DFT results

Compound; Symmetry; Theory; Density of states within about 0.2 eV of the Fermi energy [states/eV per atom]
Hf6RuTeSe; P-6; r²SCAN-L; 0.564